- BeCdHg2Te4 (space group #82): MACE-MPA-0 (machine-learned potential) bulk modulus K 38 GPa
- ordered Mg6AgAl0.5Ga0.5 (space group #65): PET-OMat-S (machine-learned potential) bulk modulus K 39 GPa
- S5TeZn6 (space group #157): PET-OMAD-S (machine-learned potential) bulk modulus K 70 GPa
- Au2BaSe4Si (space group #23): GGA-PBEsol bulk modulus K 33 GPa
- Ga2NiPdV12 (space group #202): MACE-MPA-0 (machine-learned potential) bulk modulus K 130 GPa
- I3K2Na (space group #71): GGA-PBEsol bulk modulus K 14 GPa
- CaRhGa3 (space group I4mm): GGA-PBEsol bulk modulus K 78 GPa
- NTi2V2 (space group #123): PET-OMAD-S (machine-learned potential) bulk modulus K 189 GPa